When COOH(ads) → COH(ads) + O(ads) on the Mo(321) surface is calculated with harmonic transition-state theory on rev-vdW-DF2 (remark: this method missed its lab check on barriers), the log10 of the forward rate constant in s⁻¹ (200 °C) is 7.3, the log10 of the forward rate constant in s⁻¹ (300 °C) is 8.2, the log10 of the forward rate constant in s⁻¹ (400 °C) is 8.9 and the log10 of the backward rate constant in s⁻¹ (300 °C, per site at unit coverages) is -3.0.
When the reaction CpH* → (Cp)* + H* on Ru(10-15) is calculated with harmonic transition-state theory on optB88-vdW//rev-vdW-DF2 (remark: the same calculation in rev-vdW-DF2 missed its lab check on barriers), the log10 of the forward rate constant in s⁻¹ (200 °C) is 7.9, the log10 of the forward rate constant in s⁻¹ (300 °C) is 8.8, the log10 of the forward rate constant in s⁻¹ (400 °C) is 9.4, the log10 of the backward rate constant in s⁻¹ (300 °C, per site at unit coverages) is 3.9 and the log10 of the reaction probability per collision from the gas (300 °C) is 0.0.